r2SCAN meta-GGA run on amorphous InGaZnO4, Ga atom (bonded to 4 O; 3.93 Å from the defect) at an O vacancy holding one H (charge +1; as H on metal; the missing O was bonded to 1 In, 1 Ga and 2 Zn; nearest metals Ga at 1.9 Å, In at 2.3 Å, Zn at 2.6 Å, Zn at 3.1 Å and In at 3.6 Å) (remark: not checked against measurements; a learned potential made the glass; includes a lasting rearrangement of the glass; without the cell's charged background, about 0.2 eV higher per unit of positive charge; with the core hole its sign may differ) finished: initial-state Ga 1s core-level binding energy shift relative to the Ga average in the defect-free film = -0.35 eV, Ga 1s binding energy shift without final-state effects, relative to the same atom in the absence of the defect = -0.44 eV